Computed values

Compound & Symmetry & Functional & Mean electronic dielectric constant ε$_∞$ & Isotropically averaged refractive index n(λ → ∞) & Δn (n$_e$ − n$_o$) \\
\hline
trigonal Rb₄SeSO₆ & P3m1 & PBEsol & 2.646 & 1.627 & -0.042 \\